Simulation summary

the Σ5 (210)[001] symmetric tilt grain boundary in L1_2-type Al3Sc doped with interstitial hydrogen (solute coverage of 0.89 nm⁻²) was studied in r2SCAN (remark: not checked against measurements), where its minimum E_seg with respect to an equivalent bulk Al3Sc site (negative if bound) equals -0.47 eV.